Sc6TiV3Ag2 in I4mm was studied in GGA-PBEsol (remark: not the ground state; doubtful), where its calculated electronic band gap equals 0.00 eV.